First-principles data

Task: estimate the HSE result for Sc on Hf's site next to Ta on Hf's site in HfO2 (Pca21).
Answer: association energy (E$_{F}$ at midgap, positive = bound) 0.25 eV and association energy (neutral defects, positive = bound) 4.20 eV

Task: estimate the r²SCAN result for the complex formed by a Ga dopant on a Zr site and a N dopant on an O site in monoclinic zirconium(IV) oxide (remark: the host may rearrange around N_O(+3)).
Answer: association energy ($\mathrm{Ga_{Zr}}^{1-}$ + $\mathrm{N_{O}}^{3+}$ → ($\mathrm{Ga_{Zr}}$–$\mathrm{N_{O}}$)$^{2+}$, positive = bound) 2.57 eV